C2 Ge1 Si3 (P3m1, #156) by PBEsol → density of electronic states g(E) within roughly 0.4 eV on either side of the Fermi level 0.224 states/eV per atom
O6 Sn1 Ti1 Zn2 (R3, #146), in the unit cell of Cd₂TiSnO₆ by HSE06 → calculated electronic band gap 3.7 eV
Nb1 O6 Sr2 Ti1 (I4/m, #87) by PBE (remark: without LO-TO splitting) → highest Γ-point phonon frequency 751 cm^-1
C2 Ta1 Zr1 (P4/mmm, #123) by PW91 → density of electronic states g(E) within roughly 0.2 eV on either side of the Fermi level 0.289 states/eV per atom, Fermi-surface average of vF 7.356 10⁵ m/s